Calculated properties

YPuNBr3 (space group C2/m) by r2SCAN+rVV10 → distance to the next valence band of its spin 0.16 eV